Calculated properties

tungsten molybdenum nitride (WMo5N3) (P3m1, trigonal) | MACE-MPA-0 (machine-learned potential) | formation energy: -0.20 eV/atom
ZrRbKClI3Br2 (P1, triclinic) | r²SCAN | formation energy: -1.81 eV/atom
platinum iridium silicide (Pt2IrSi3) (P4/mmm, tetragonal) | LAK (remark: doubtful: it includes the strain energy of another functional's geometry) | formation energy: -0.06 eV/atom
La2Cu2GeSn (P-6m2, hexagonal) | HSE06 | formation energy: -0.73 eV/atom